initially bare TiN(100), with N replaced by 2 O at 5.6 per nm², recoil ejection of Ti from the surface, kick along the outward normal to the Ti atom, which has 1 Ti-N and 4 Ti-O bonds to the surface and is outermost, 0.71 nm² cell at 0 K, one trajectory after a recoil of 14.67 eV | r2SCAN molecular dynamics | surface-normal KE of Ti (t = 7.14 fs): 13.21 eV | surface-normal KE of Ti (t = 14.86 fs): 10.33 eV | surface-normal KE of Ti (t = 22.29 fs): 7.41 eV | surface-normal KE of Ti (t = 33.24 fs): 4.67 eV | surface-normal KE of Ti (t = 46.69 fs): 3.24 eV | surface-normal KE of Ti (t = 59.98 fs): 2.27 eV